crystal, symmetry, case, theory, remark, result
gallium(III) nitride, -, Zn_Ga–H_i pair, HSE06, shallow levels aren't counted, most favorable charge state for all E_F from VBM to CBM 0 e
hexagonal silicon pyrophosphate(0001) surface, "P63/m, No. 176", "terminated by a half-occupied layer of Si, with 3 O beneath, from the bulk band edges", HSE06, -, conduction band minimum below the vacuum level 2.9 eV
trigonal Zn2MgN2, "P-3m1, No. 164", V_N, DD-RSH-CAM, further charges may be stable, E(+/0) - E_VBM 1.62 eV; E_CBM - E(+/0) 0.00 eV
indium(III) phosphide, -, S_P–S_P pair, HSE06, shallow levels aren't counted, most favorable charge state for all E_F from VBM to CBM 2 e
arsenopyrite-type rhodium diantimonide, -, "H_i, at the allowed chemical potentials that minimize its formation energy", r2SCAN with HSE06 band edges, -, "E_f(q = +1, E_F = E_VBM) 1.28 eV; E_f(q = 0, E_F = E_VBM) 1.39 eV"
trigonal Mg5CaAs4(10-10) surface, "P-3m1, No. 164", "terminated by a half-occupied layer of Mg2As2, with a half-occupied layer of Mg2As2 and CaMg beneath, from the bulk band edges", r2SCAN, -, conduction band minimum below the vacuum level 3.6 eV
Ti0.75Sc0.25B2, P6/mmm, random alloy, r2SCAN, -, ΔE_f -1.1 eV atom⁻¹
monoclinic indium antimonate, "P21/c, No. 14", "F_O, crystallographic site 4e at (0.17, 0.17, 0.37), synthesis conditions most favoring the defect", r2SCAN with HSE06 band edges, -, defect formation energy with E_F halfway between the VBM and CBM -0.93 eV